- Al7AgLa2 (P4mm): vdW-DF-C09 (remark: doubtful: the average over energy may be far from the value at the Fermi level itself, and can even change the other way) DOS near EF (about ±0.2 eV) 0.381 states/eV per atom
- W3Ta (Cmcm): DFT-PBEsol (remark: without LO-TO splitting) top zone-centre optical mode 216 cm^-1